Within r²SCAN, Ca$_{2}$Fe$_{2}$CP$_{2}$ in C2/m is found to have a ΔH$_{f}$ of -0.67 eV atom⁻¹.
Sm6NiBr10 in P-1 was studied in r2SCAN+rVV10, where its ΔH$_{f}$ equals -1.81 eV atom⁻¹.
La3O3(PO4) in C2/m was studied in r²SCAN, where its ΔH$_{f}$ equals -3.50 eV atom⁻¹.
Y$_{2}$MnPt$_{3}$Al$_{4}$ in P-4m2 was studied in r²SCAN, where its ΔH$_{f}$ equals -1.03 eV atom⁻¹.